Calculated properties

formula	symmetry	theory	result
SnAcSe$_{3}$	P2$_{1}$/c, monoclinic	r2SCAN+rVV10	shallow-acceptor binding energy (hydrogenic effective-mass model) 44.2 meV; effective acceptor Bohr radius a$_{A}$ 10.2 angstrom; hydrogenic donor ionization energy E$_{D}$ 54.2 meV; donor Bohr radius 8.2 angstrom; static dielectric constant for point-charge screening 16.5
AlGeO$_{3}$	P-31m, trigonal	r²SCAN	shallow-acceptor binding energy (hydrogenic effective-mass model) 322.0 meV; effective acceptor Bohr radius a$_{A}$ 3.0 angstrom; hydrogenic donor ionization energy E$_{D}$ 129.6 meV; donor Bohr radius 7.2 angstrom; static dielectric constant for point-charge screening 7.8
rock-salt BaO	Fm-3m	r²SCAN	shallow-acceptor binding energy (hydrogenic effective-mass model) 24.1 meV; hydrogenic donor ionization energy E$_{D}$ 3.66 meV; donor Bohr radius 33.5 angstrom; static dielectric constant for point-charge screening 59.6
ScBiSe$_{3}$	P2$_{1}$/m, monoclinic	r2SCAN+rVV10	shallow-acceptor binding energy (hydrogenic effective-mass model) 13.4 meV; effective acceptor Bohr radius a$_{A}$ 18.5 angstrom; hydrogenic donor ionization energy E$_{D}$ 15.8 meV; donor Bohr radius 16.1 angstrom; static dielectric constant for point-charge screening 28.5
TiPb$_{9}$O$_{11}$	P4, tetragonal	r2SCAN+rVV10	shallow-acceptor binding energy (hydrogenic effective-mass model) 98.8 meV; effective acceptor Bohr radius a$_{A}$ 3.9 angstrom; hydrogenic donor ionization energy E$_{D}$ 21.4 meV; donor Bohr radius 17.1 angstrom; static dielectric constant for point-charge screening 19.9